Computed values

We ran r2SCAN on phosphorus substituted for nickel at the Σ11 (113)[1-10] symmetrical tilt grain boundary in fluorite-structured NiSi2 (substituting on the most compressed Ni site, one solute atom per 0.72 nm²) (remark: not checked against measurements) and found that its solute segregation energy, referenced to a substitutional site in bulk NiSi2 (negative values favour segregation) is 0.04 eV.

We ran r2SCAN on S substituting for Ni at the metastable form of the coincidence interface of Si-terminated NiSi2(111) with O-terminated α-quartz SiO2(0001) (one solute atom per 0.88 nm², matched at 7:4 surface cells, rotated by 19.1°, SiO2 strained by 2.4% and 2.4%) (remark: not checked against measurements; an idealized interface, with no sites tried inside the SiO2; the partner has distorted; the clean interface may be only metastable; the solute relaxes over 1 Å off that site) and found that its impurity segregation energy at the most favourable site with respect to a substitutional lattice site in bulk NiSi2 (negative = exothermic) is -4.10 eV.

We ran r2SCAN on S substituting for Ni at the metastable form of the coincidence interface of Si-terminated NiSi2(111) with N-terminated TiN(111) (substituting for Ni 1.5 Å from the interface plane, one solute atom per 0.88 nm², matched at 7:12 surface cells, rotated by 10.9°, TiN strained by -2.8% and -2.8%) (remark: not checked against measurements; an idealized interface, with no sites tried inside the TiN; the clean interface may be only metastable) and found that its solute segregation energy, referenced to a substitutional site in bulk NiSi2 (negative values favour segregation) is -3.40 eV.